* (110)-oriented 180° domain wall in tetragonal PbTiO3, at -2% biaxial strain across the polar axis: r2SCAN (remark: the same calculation in r2SCAN+rVV10 missed its lab check) domain wall width 2ξ from a tanh fit 2.4 Å
* (110)-oriented 180° domain wall in tetragonal BaTiO3, at -3% biaxial strain across the polar axis: PBEsol (remark: the same calculation in r2SCAN+rVV10 missed its lab check) domain wall width 2ξ from a tanh fit 3.0 Å